Calculated properties

When Cu substituting for Ru at the (112) antiphase boundary in cubic ruthenium aluminide in Pm-3m (displacement vector 1/2[11-1], after lateral displacement from the ideal structure) is calculated with r2SCAN (remark: not checked against measurements), the segregation energy (on the site nearest the fault plane, negative if bound) is 0.169 eV.
We ran HSE06 on r²SCAN geometries (VASP) on phosphorus at a substitutional germanium site at the extrinsic stacking fault on the (111) plane in cubic germanium in Fd-3m (charge state 0, with its electron or hole retained, as under heavy doping) (remark: not checked against measurements; the cell has little or no gap) and found that its segregation energy (on the site nearest the fault plane, negative if bound) is -0.011 eV and its segregation energy (on the lowest site near the fault, negative if bound) is -0.030 eV.
When Au_Cu at the (111) CTB in cubic copper in Fm-3m is calculated with PBEsol on r²SCAN geometries (remark: not checked against measurements), the segregation energy (on the site nearest the fault plane, negative if bound) is -0.011 eV.
When H in place of one Si atom 3.0 Å below the Co/Si-terminated CoSi(100) surface (H sits at the side of the vacancy, whose formation is included) is calculated with BEEF-vdW on rescaled rev-vdW-DF2 geometries (remark: the same calculation in rev-vdW-DF2 missed its lab check on pure metals), the segregation energy (from the like site 4.4 Å deep, negative if this site is favored) is 0.01 eV.